First-principles data

[PBEsol] HfFe4Ag (F-43m): average DOS within approximately ±0.2 eV of the Fermi level = 1.083 states/eV per atom, electron spin polarization in an energy window around EF = -27.36 %, G_Hill = 97.66 GPa, E_Hill = 246.4 GPa, elastic stiffness constant C11 = 276.8 GPa, elastic stiffness constant C12 = 119.8 GPa
[PBEsol] In2Se (C2/m): average DOS within approximately ±0.2 eV of the Fermi level = 0.228 states/eV per atom